Simulation summary

[r2SCAN meta-GGA] AlB2-type titanium diboride in P6/mmm, Rh dopant on a Ti site (RhTi), substitution level 1/8: lattice constant a = 3.034 Å, lattice constant c = 3.224 Å, mean distance from the doped site to its 12 nearest neighbours = 2.411 Å, change in volume per atom = 0.332 %
[GLLB-SC] zirconium trisulfide in P2_1/m, two-dimensional crystal, number of layers: 2: theoretical smallest direct gap = 2.238 eV; vs experimental value: bulk ZrS3 (ZrSe3 type, P21/m): smallest direct gap = 2.57 eV (single crystal, E perpendicular to b, optical absorption)
[r2SCAN+SOC] Ni9Ge2As in P4/mmm, Si substituting for Ge, 1 in 8 (remark: doubtful: the average over energy may be far from the value at the Fermi level itself, and can even change the other way): density of states within about 0.4 eV of the Fermi level = 0.640 states/eV per atom
[DFT (PBEsol)] HoSF in P4/nmm: largest spin moment on one atom = 3.797 μB